DFT results

With DFT (r2SCAN), we obtain for ThCr2Si2-type LaPd2As2(1 0 3) a surface energy of 0.67 J/m^2.